## Ga3Se2S (space group Cm), sheet, 1-layer slab
LDA results
remark: doubtful: it includes the strain energy of another functional's geometry
formation energy: -0.58 eV/atom

## rock-salt aluminium nitride
LDA results
remark: doubtful: it includes the strain energy of another functional's geometry
formation energy: -1.84 eV/atom
experiment: AlN (hexagonal, P63mc): formation enthalpy = -318 kJ/mol (298.15 K)

## HgCaAs (space group P-62m)
PBE+D3(BJ) results
remark: doubtful: it includes the strain energy of another functional's geometry
formation energy: -0.64 eV/atom

## MoWSTe3 (space group Pmc21), sheet, 1-layer slab
LDA results
remark: doubtful: it includes the strain energy of another functional's geometry
formation energy: -0.34 eV/atom